crystal & symmetry & system & theory & cell volume per atom [A^3/atom] \\
\hline
Ti$_{2}$Nb$_{2}$CN$_{3}$ & Cmmm & -0.75% [001] uniaxial strain & PET-OMat-S (machine-learned potential) & 10.5 \\